BaSrHf2O6 (P4/mmm); GW (G₀W₀@PBE); calculated lowest direct bandgap 5.446 eV
HfZrS4 (Pc), on the lattice of HfTiS4; DFT-PBEsol; electron band mass 0.54 m0